{"formula": "orthorhombic BaCuF₄", "sg": "Cmc2₁", "xc": "r2SCAN meta-GGA", "EFG V_zz (Ba) [×10²¹ V/m²]": 6.95, "quadrupole asymmetry parameter for barium": 0.70, "magnitude of the Ba quadrupole coupling constant [MHz]": 39.7, "highest-frequency Ba NQR line [MHz]": 21.4, "EFG V_zz (Cu) [×10²¹ V/m²]": -21.5, "quadrupole asymmetry parameter for copper": 0.06}
{"formula": "RhIn6Bi2", "sg": "P-62m", "xc": "r2SCAN+rVV10", "bare conduction-electron plasma energy E_p [eV]": 5.01, "lowest plasmon energy [eV]": 12.13, "negative of the ratio of the real to the imaginary part of the permittivity at 633 nm": 0.50, "solar absorptance α_s (opaque) [%]": 28, "visible light transmittance of a 10 nm film [%]": 15, "bandwidth of hyperbolic dispersion [eV]": 0.00}